Simulation summary

According to HSE06, a N vacancy neighboring a substitutional Ge impurity at the Si site in beta-Si3N4 in P6_3/m (charge 0, spin 1/2, on the N site with 3 Si at a mean 1.73 Å, about Cs symmetry, nucleus: N with 3 Si at 1.72 to 1.73 Å, 1.72 Å from the atom with the most spin, mean of 2 alike) has a principal ¹⁴N hyperfine value (smallest in size) of 11.3 MHz, a principal ¹⁴N hyperfine value (middle in size) of 11.5 MHz, a principal ¹⁴N hyperfine value (largest in size) of 18.1 MHz and a core-polarization part of the isotropic ¹⁴N hyperfine coupling of -1.88 MHz.